Calculated properties

When Cd$_5$Se$_4$Te (space group R3m, No. 160) (+0.5% biaxial strain in the (11-20) plane) is calculated with PBEsol, the strain-induced change in total energy is 0.226 meV atom⁻¹ and the average of the two in-plane principal stresses (tension taken as positive) is 0.365 GPa. When BaMnNiP$_2$ (space group I$\bar{4}$m2, No. 119) is calculated with vdW-DF2, the calculated band gap is 0.00 eV. When FeCoSi (space group P3m1, No. 156) (+2% biaxial strain in the (11-20) plane, other dimensions held) is calculated with MGGAC, the net magnetic moment μ is 1.01 Bohr magnetons per atom. When RbMoBr$_6$ (space group R$\bar{3}$m, No. 166) is calculated with r2SCAN, the calculated band gap is 0.16 eV. When PdAuSb$_4$ (space group P4/mmm, No. 123) is calculated with r2SCAN, the V/N is 25.2 Å3/atom. When VTaNbN3 (space group P3m1) is calculated with PBEsol, the formation enthalpy is -1.14 eV/atom. We ran PBEsol+DMFT on Ni$_2$GeS$_4$ (space group Fd$\bar{3}$m, No. 227) (+3% biaxial strain in the (001) plane, other dimensions held) and found that its calculated band gap is 0.00 eV. When ZrCo5 (space group P6/mmm) is calculated with PBEsol, the lowest ω$_{opt}$(Γ) (< 0 if imaginary) is 91.59 cm⁻¹.